Computed values

r2SCAN+rVV10 run on CdCl2 in P-3m1 finished: mh* (ab plane) = 2.5 m₀, effective mass of holes in the c direction = 1.9 m₀
r2SCAN+U run on SrVMoO6 in #1 finished: mh* at 7° from [110] = 8.3 m₀, mh* at 7° from [1−10] = 24 m₀, valence-band hole effective mass at an angle of 7° to the reciprocal axis c* = 46 m₀